1. HgInPS (space group R3m, No. 160): RPA@r2SCAN formation energy -0.32 eV per atom